formula & space group & case & theory & remark & result \\
\hline
SnO$_{2}$ & - & magnesium interstitial migration, rutile, doubly positive & HSE06 & this method missed its lab check & [0 0 1] migration barrier 0.28 eV \\
BN & - & oxygen interstitial migration, zinc-blende, net charge 0 & HSE06 & this method missed its lab check & migration energy E$_{m}$ for 3D transport 2.50 eV \\
Cu$_{2}$SrO$_{2}$ & I4$_{1}$/amd & copper diffusion via vacancies, ion charge: 1, path: the easiest & HSE06 on a learned potential's paths & - & diffusion barrier 0.67 eV \\
AlN & - & vacancy-mediated carbon diffusion on the nitrogen sublattice, net charge 0 & CCSD(T) embedded in RPA+ & this method missed its lab check & E$_{m}$ in the (0 0 1) plane 5.11 eV \\